First-principles data

PBEsol ΔSCF on r²SCAN+rVV10 geometries run on gaseous tris(methylcyclopentadienyl)scandium (Sc(MeCp)3), Sc atom (bonded to 15 C), isolated molecule (remark: its lab check passed, but lacked some of these elements; its calibration, in a metal, may not carry over; less sure for a transition metal in a compound) finished: core-level Sc 2p3/2 binding energy (from the vacuum level, calibrated to one measured line) = 405.26 eV